At the HSE06 with independent particles, at long wavelengths level, Lu2Ti3O7S2 [P21/m] (wavelength: 420) shows a long-wave refractive index by independent particles on HSE06's bands of 2.17 and a long-wave birefringence by independent particles on HSE06's bands of 0.034.